Computed values

LAK on r2SCAN geometries predicts that an O atom (bonded to 1 Ga and 2 Zn; 2.95 Å from the defect) at an O vacancy holding two H (charge 0; as two H on metals; the missing O was bonded to 1 In and 3 Zn; nearest metals Zn at 1.9 Å, In at 2.0 Å, Zn at 2.1 Å, Zn at 2.9 Å and Zn at 3.1 Å) in amorphous InGaZnO4 of low density (4.75 g/cm³) (remark: such values missed their lab check; a learned potential made the glass) has a ¹⁷O quadrupole coupling C_Q (eQV_zz/h) of 3.86 MHz.